{"compound": "amorphous InGaZnO4 of low density (4.75 g/cm³)", "system": "O atom (bonded to 2 Ga and 1 Zn at 1.80 to 2.06 Å), defect-free, quenched sample 3", "method": "HSE06 on r²SCAN geometries", "remark": "such values missed their lab check; a learned potential made the glass; the sign means little, as η is near 1", "electric quadrupole coupling constant C_Q of the O-17 nucleus [MHz]": -4.32}